formula, symmetry, case, method, remark, result
ZnIn5Zr2O12, R3, -, DFT-r2SCAN, -, magnetic moment per atom 0.00 Bohr magnetons per atom
Hf6CoGeSb, P-6, "(21-30) face, no spin", DFT-r2SCAN, -, surface energy γ 1.85 J m-2
amorphous B2Ti2O7 on GaN, -, -, dielectric-dependent PBE0, a learned potential made the glass, calculated insulator bandgap Eg 6.17 eV
interface between W (110) and KTaO3 (110), -, -, r2SCAN+rVV10, this method failed a lab check: a work of adhesion's change between two substrates, "work of separation 1.74 J m-2; min(W_sep, 2γ_metal) 1.74 J m-2; Young contact angle θY 124 degrees"
VW4B3, I4/mcm, -, DFT-r2SCAN, -, magnetic moment per atom 0.00 Bohr magnetons per atom
cubic BaF2 (110) grown on orthorhombic PbBr2 (100), -, -, r2SCAN+rVV10 with HSE06 band edges, -, valence-band edge of BaF2 above that of PbBr2 -0.369 eV; conduction-band edge of BaF2 above that of PbBr2 4.95 eV
Rh(111) on Y2Si2O7(110) (thortveitite structure), -, -, r2SCAN+rVV10, this method failed a lab check: a work of adhesion's change between two substrates, "work of separation 1.24 J m-2; min(W_sep, 2γ_metal) 1.24 J m-2; Young contact angle θY 122 degrees"
Ti6SnN3, Cmcm, compare: mixture, DFT (LDA), -, volume V calculated within the local density approximation (LDA) 12.41 Å³ per atom; LDA formation energy -1.496 eV per atom; highest LDA on-site magnetic moment 0.00 μ_B
MoSSe on ZrSSe, -, -, r2SCAN+rVV10 with HSE06 band edges, -, conduction-band edge of MoSSe above that of ZrSSe 1.25 eV
Ti7BeB8C2, P-3m1, -, DFT-r2SCAN, -, modulus of rigidity 183 GPa; Young's modulus (Y) 418 GPa
orthorhombic CaHfO3, Pnma, start: r²SCAN, GW (G₀W₀@r2SCAN), -, calculated bandgap 6.88 eV
hexagonal LiO (10-10) with a cubic ScAl3 (110) overlayer, -, -, r2SCAN+rVV10, this method failed a lab check: work of separation, work of separation 4.38 J m-2
orthorhombic LaScO3 (001) with a cubic NaBr (110) overlayer, -, -, r2SCAN+rVV10, -, work of separation 0.921 J m-2; shortest interatomic distance across the interface 2.18 Å; interface dipole barrier -0.940 eV
Pnnm CaCl2(110) on Fd-3m Si(100), -, -, r2SCAN+rVV10 with HSE06 band edges, -, valence-band edge of CaCl2 above that of Si -3.64 eV; conduction-band edge of CaCl2 above that of Si 2.28 eV
bixbyite Lu2O3 (110) with a 3C-Ag (110) overlayer, -, -, r2SCAN+rVV10 with HSE06 band edges, this method failed a lab check: a barrier's change between two metals on one substrate, Schottky barrier to the conduction band 2.53 eV; Schottky barrier to the valence band 3.19 eV
cubic MgSe (100) grown on cubic ZnS (100), -, -, r2SCAN+rVV10 with HSE06 band edges, -, valence-band edge of MgSe above that of ZnS 0.360 eV; conduction-band edge of MgSe above that of ZnS -0.507 eV